First-principles data

crystal & method & remark & result \\
\hline
gas-phase reaction TaF5(OH2) → TaF5 + H2O & ωB97M(2)//PBE0-D3(BJ) & not checked against measurements & BDE at 298 K 89.6 kJ mol⁻¹ \\
the gas-phase reaction CHBr3 → CHBr2 + Br & r²SCAN-D4//PBE0-D3(BJ) & - & BDE at 298 K 233.3 kJ mol⁻¹ \\
the gas-phase reaction PBr → P + Br & ωB97M-V//PBE0-D3(BJ) & - & BDE at 298 K 267.4 kJ mol⁻¹; Gibbs energy change on reaction at 298 K and 1 bar 241 kJ mol⁻¹; Gibbs energy change on reaction at 500 K and 1 bar 222 kJ mol⁻¹; Gibbs energy change on reaction at 700 K and 1 bar 203 kJ mol⁻¹ \\
gas-phase reaction SbMe2F → SbMe2 + F & r²SCAN-D4//PBE0-D3(BJ) & - & BDE at 298 K 456.8 kJ mol⁻¹ \\